transition-state theory on r2SCAN+rVV10 gives a single Mo adatom on Mo(110) with Pd in a quarter of its top layer (remark: not checked against measurements; the added element's arrangement is assumed) a surface-diffusion hop rate per path, lowest-barrier direction, 25 °C of 1.2e-07 s⁻¹, a surface-diffusion hop rate per path, lowest-barrier direction, 100 °C of 0.00098 s⁻¹, a surface-diffusion hop rate per path, lowest-barrier direction, 250 °C of 28 s⁻¹ and a surface-diffusion hop rate per path, lowest-barrier direction, 400 °C of 8300 s⁻¹. transition-state theory on r2SCAN+rVV10 gives a single adatom of Mo on W(110) with one quarter of its top-layer sites taken by Ni (remark: not checked against measurements; the added element's arrangement is assumed) a surface-diffusion hop rate per path, lowest-barrier direction, 25 °C of 9e-10 s⁻¹, a surface-diffusion hop rate per path, lowest-barrier direction, 100 °C of 2e-05 s⁻¹, a surface-diffusion hop rate per path, lowest-barrier direction, 250 °C of 1.7 s⁻¹ and a surface-diffusion hop rate per path, lowest-barrier direction, 400 °C of 940 s⁻¹. transition-state theory on PBEsol with r2SCAN+rVV10's prefactor predicts that a single Ru adatom on one layer of pseudomorphic Rh on Ru(0001) (remark: not checked against measurements; the added element's arrangement is assumed) has a surface-diffusion hop rate per path, lowest-barrier direction, 25 °C of 6.8e+07 s⁻¹, a surface-diffusion hop rate per path, lowest-barrier direction, 100 °C of 5.4e+08 s⁻¹, a surface-diffusion hop rate per path, lowest-barrier direction, 250 °C of 5.7e+09 s⁻¹ and a surface-diffusion hop rate per path, lowest-barrier direction, 400 °C of 2.1e+10 s⁻¹. transition-state theory on r2SCAN+rVV10 with PBEsol's prefactor predicts that a single adatom of Ru on Cu(100) with one quarter of its top-layer sites taken by Cr (remark: not checked against measurements; functionals disagree on its spin; the added element's arrangement is assumed) has a surface-diffusion hop rate per path, lowest-barrier direction, 25 °C of 18 s⁻¹, a surface-diffusion hop rate per path, lowest-barrier direction, 100 °C of 3500 s⁻¹, a surface-diffusion hop rate per path, lowest-barrier direction, 250 °C of 1.4e+06 s⁻¹ and a surface-diffusion hop rate per path, lowest-barrier direction, 400 °C of 3.9e+07 s⁻¹. transition-state theory on r2SCAN+rVV10 gives a single adatom of Mo on Ta(110) with one quarter of its top-layer sites taken by In (remark: not checked against measurements; the added element's arrangement is assumed) a surface-diffusion hop rate per path, lowest-barrier direction, 25 °C of 3.9e-11 s⁻¹, a surface-diffusion hop rate per path, lowest-barrier direction, 100 °C of 1.9e-06 s⁻¹, a surface-diffusion hop rate per path, lowest-barrier direction, 250 °C of 0.42 s⁻¹ and a surface-diffusion hop rate per path, lowest-barrier direction, 400 °C of 380 s⁻¹.